Q: What does MACE-MPA-0 (machine-learned potential) give for a neutral zinc monovacancy in orthorhombic Mg₂HgZnO₄ in Amm2 (32-atom cell, from the pure elements) (remark: doubtful)?
A: The formation enthalpy is 4.0 eV.

Task: estimate the r2SCAN meta-GGA result for the (110) surface of B19 TiAu in Pmma (7.3 Å film) (remark: doubtful: it includes the strain energy of another functional's geometry).
Answer: E_surf 1.6 J m-2

Q: What does PBE+D4 give for a bromine atom occupying a selenium lattice site (next to 3 Ga) in trigonal In₃GaTe₂Se₂ in P3m1 (1 in 8)?
A: The calculated energy gap between occupied and unoccupied states is 0.000 eV.

Task: estimate the DFT (PBE) result for La3Pb7 in Cmmm (remark: doubtful: it includes the strain energy of another functional's geometry).
Answer: formation enthalpy -0.5 eV per atom

Q: What does HSE06+D3(BJ) give for an aluminum atom occupying a germanium lattice site (site 1 of 2) in monoclinic SnZrGe₂Si₂N₈ in Pm (1 in 6) (remark: doubtful: the step to a band edge, which was taken from another method's bands, may not hold here)?
A: The calculated widest DOS gap near the Fermi level EF is 2.112 eV and the calculated energy gap between occupied and unoccupied states is 0.523 eV.

Q: What does r2SCAN meta-GGA give for the neutral hydrogen interstitial in orthorhombic ScAl₂N₃ in Immm (30-atom cell)?
A: The maximum displacement of a host atom from its unrelaxed position is 0.301 Å.

Task: estimate the r²SCAN+rVV10 result for the (010) facet of orthorhombic ordered Sn₀.₅Si₀.₅O₂ in Cmmm (13.0 Å film).
Answer: calculated E_gap 1.8 eV

Task: estimate the DFT (PBEsol) result for a neutral chlorine monovacancy in hexagonal perovskite rubidium nickel chloride (30-atom cell).
Answer: net μ_spin per cell 11 Bohr magnetons and highest spin moment of any atom 1.430 Bohr magnetons

Task: estimate the DFT (PBE) result for the (112̄0) facet of trigonal AgCuAl₃ in P3m1 (8.5 Å film) (remark: doubtful).
Answer: density of states within about 0.2 eV of the Fermi energy 0.282 states/eV per atom

Q: What does PBE+D3(BJ) give for a sheet of monoclinic YCI in C2/m (1 layer)?
A: The formation enthalpy is -1.1 eV per atom.

Task: estimate the PET-MAD-S 1.6 (machine-learned potential) result for the (001) facet of wolframite-type scandium tantalate (5.1 Å film).
Answer: E_surf 1.4 J m-2

Task: estimate the MACE-MPA-0 (machine-learned potential) result for the (112̄0) facet of rhombohedral LiGaAsI in R3m (8.3 Å film).
Answer: E_surf 0.3 J m-2

Task: estimate the DFT (PBEsol) result for a neutral silver-on-copper antisite (next to 2 Ag, 4 Al and 6 Pt) in monoclinic Pt₅AgCu₃Al₃ in P2/m (24-atom cell).
Answer: mean radial shift ⟨Δr⟩ of the defect's first neighbours (negative if inward) 0.045 Å and maximum displacement of a host atom from its unrelaxed position 0.133 Å

Task: estimate the PET-MAD-S 1.6+D3(BJ) (machine-learned potential) result for a sheet of monoclinic W₂MoS₆ in Cm (1 layer).
Answer: cleaving energy 0.5 J m-2

Q: What does DFT-LDA give for the (0001) facet of hexagonal FeRu₃ in P6₃/mmc (6.2 Å film) (remark: doubtful)?
A: The work function is 5.3 eV.

Task: estimate the DFT (PBEsol) result for the (110) facet of cubic CaAu₂Cd in Fm3̄m (9.7 Å film).
Answer: work function 3.4 eV

Q: What does SevenNet-0 (machine-learned potential) give for the (11-20) surface of wurtzite SiGe in P63mc (7.8 Å film, hydrogen-capped)?
A: The surface formation energy with respect to the bulk and H₂ molecules is 0.140 J m-2.

Task: estimate the DFT (PBE) result for the (001) facet of β-TaNO in P2₁/c (10.3 Å film).
Answer: electron affinity (EA) 5.0 eV

Q: What does HSE06 hybrid DFT give for a bismuth atom occupying a molybdenum lattice site in hexagonal ordered W₀.₅Mo₀.₅S₂ in P6̄m2 (1 in 4) (remark: doubtful)?
A: The net μ_spin per cell is 1 Bohr magnetons.

Q: What does DFT (PBEsol) give for the (010) surface of NbPt2 in Immm (4.0 Å film) (remark: doubtful: it includes the strain energy of another functional's geometry)?
A: The E_surf is 3.2 J m-2.

Task: estimate the DFT (PBE) result for monoclinic InAsS₄ in P2/m (remark: doubtful).
Answer: density of states within about 0.2 eV of the Fermi energy 0.264 states/eV per atom

Q: What does DFT-LDA give for a sheet of SnPb₃TeSSe₂ (remark: doubtful)?
A: The electron affinity (EA) is 3.6 eV.

Q: What does r²SCAN+D3(BJ)-ATM give for a sheet of tungsten diselenide (WSe₂)?
A: The electron affinity (EA) is 3.6 eV.

Q: What does DFT (PBEsol) give for a neutral chromium monovacancy in rhombohedral TiCrC₂ in R3̄m (28-atom cell)?
A: The density of states within about 0.4 eV of the Fermi energy is 0.494 states/eV per atom.

Q: What does PW91 give for the (100) surface of Ga2AlPAs2 in I-4m2 (4.0 Å film)?
A: The valence band maximum below the vacuum level is 5.5 eV.

Task: estimate the PW91 result for the (112̄0) facet of rhombohedral ordered CdS₀.₅Se₀.₅ in R3̄m (4.0 Å film).
Answer: electron affinity (EA) 4.1 eV

Task: estimate the DFT (PBE) result for a neutral sulfur monovacancy (4-fold site) in tetragonal HfGeZr₂S₈ in P4̄2m (24-atom cell, from the pure elements).
Answer: formation enthalpy 1.0 eV

Task: estimate the DFT (PBE) result for the (112̄0) facet of ferroelectric lithium niobate (5.2 Å film).
Answer: mean nearest-neighbor separation 1.878 Å, film thickness (nucleus to nucleus) 4.408 Å and shortest interatomic distance d_min 1.781 Å

Q: What does DFT (PBE) give for ilmenite-type zinc metastannate?
A: The lattice constant a is 5.378 Å, the unit cell dimension c is 14.29 Å, the theoretical density is 6.458 g cm⁻³, the mean nearest-neighbor separation is 2.058 Å and the avg. distance from Zn to its 3 NNs is 2.055 Å.
Measurements on ZnSnO3 (R-3) find a = 5.284, c = 14.091 Å (ilmenite, powder X-ray diffraction).

Q: What does DFT-LDA give for the (11-20) surface of TlBiSeTe in R3m (8.7 Å film)?
A: The electron affinity (EA) is 4.0 eV.

Q: What does DFT-LDA give for a neutral aluminum-on-indium antisite in hexagonal In₂GaAlO₆ in P6̄m2 (40-atom cell, from the pure elements) (remark: doubtful: it includes the strain energy of another functional's geometry)?
A: The formation enthalpy is -2.7 eV.

Q: What does PBE+D3(BJ) give for a neutral selenium self-interstitial in hexagonal ordered AlSe₀.₅S₀.₅ in P6̄m2 (32-atom cell)?
A: The maximum displacement of a host atom from its unrelaxed position is 0.873 Å.